DFT results

Ga₅LuNi in P4/mmm, +3% isotropic strain within the (001) plane / r2SCAN meta-GGA / out-of-plane strain normal to (001) -1.810 %
rhombohedral AlBiO₃, +1% biaxial strain in (112̄0), no Poisson relaxation / HSE06 hybrid DFT / computed minimum direct band gap 4.249 eV
InMgPd₆ in P4/mmm / HSE06 hybrid DFT (remark: doubtful: the k-mesh, or the interpolation on it, may be too coarse) / N(E) within ~0.2 eV of E_F 0.617 states/eV per atom / arithmetic mean of the Voigt and Reuss shear moduli 22.59 GPa / E_Hill 64.33 GPa / C11 151.2 GPa / C12 149.4 GPa / C13 128.9 GPa
CsFO₃PbSi in P6̄m2, in the CsPbCO₃F lattice / HSE06 hybrid DFT / average nearest-neighbor distance ⟨d_NN⟩ 2.023 angstrom / mean distance between the silicon site and the 3 closest atoms 1.550 angstrom
Al₄CaCdGe₂ in R3̄m / r2SCAN meta-GGA / ΔH_f -0.16 eV per atom
Fe₂O₉Sr₃Ti in P4/mmm, -1.6% strain applied along the [110] axis / TASK / magnetic moment 0.53 μB/atom
Cl₃Cs in R3̄m / HSE06 hybrid DFT / atomic volume 50.2 Å³ per atom
Ga₂N₆Na₃Sc₃ in P6̄, -0.8% isotropic strain within the (0001) plane / r2SCAN meta-GGA / strain energy 1.105 meV atom⁻¹ / mean in-plane stress σ_∥ (positive = tensile) -1.539 GPa
InNi₃S₂Sn in R3̄m, -1.5% isotropic strain within the (0001) plane / HISS / computed VBM–CBM gap 0.00 eV
C₇H₆ClNO₂ in P1̄ / rVV10 (remark: doubtful) / hole effective mass (harmonic mean over directions) 3.458 m_e
CuGa₂Te₄ in P4̄2m / HSE06 hybrid DFT (remark: without LO-TO splitting) / highest optical phonon frequency at Γ 226 cm^-1
Mo₇Ni in P2/m / EAM (force field) / arithmetic mean of the Voigt and Reuss shear moduli 109.4 GPa / E_Hill 282.4 GPa / VRH Poisson's ratio 0.291 / aggregate compressional wave velocity V_P 6.118 km s⁻¹ / v_t (polycrystal) 3.323 km s⁻¹ / θ_D^el 444.6 K
GeLi₂Te₃ in Imm2 / r2SCAN meta-GGA / ΔH_f -0.61 eV per atom
Nb₃O₈Pd in Cm / DFT (PBEsol) / N(E) within ~0.4 eV of E_F 0.225 states/eV per atom
Al₃As₄Ga₂P in Imm2 / LAK / hole effective mass (harmonic mean over directions) 0.259 m_e
Rb3NbSeTe3 in R3m / DFT-LDA / atomic volume 37.2 Å³ per atom